formula & space group & functional & principal refractive index at 589 nm (39° from a) & refractive index along the b axis at 589 nm & refractive index n for 589 nm light polarised at 11° to the c axis \\
\hline
TaMg$_{2}$N$_{3}$ & C2/c & r2SCAN shifted to the HSE06 gap & 2.35 & 2.42 & 2.60 \\